First-principles data

crystal	case	functional	remark	lower limit of log10 of the uptake-rate ratio Cu(111)/SiO2 at 150 °C	lower limit of log10 of the uptake-rate ratio Cu(111)/SiO2 at 250 °C	upper end of the range of log10(rate on Cu(111) / rate on SiO2) for uptake at 150 °C	upper end of the range of log10(rate on Cu(111) / rate on SiO2) for uptake at 250 °C
clean copper (111) versus OH-terminated amorphous SiO2 (4.1 OH/nm²)	initial uptake of trichloro(cyclopentadienyl)hafnium after the inhibitor (dimethylamino)trimethylsilane (100 Pa; a layer with a one-molecule gap in each cell wherever it stays), P_prec = 10 Pa	transition-state theory on optB88-vdW//r2SCAN+rVV10 (no better than guessing on published processes)	r2SCAN+rVV10 missed its lab check on sticking probabilities; first steps on ideal surfaces, not a film's selectivity; one patch of a glass that a learned potential made; the limits are for a further step that takes 1 s or no time; the slab has a lower form; this approach missed its lab check on selectivity; uptake on SiO2 may be too high	-5.3	-6.5	3.6	3.8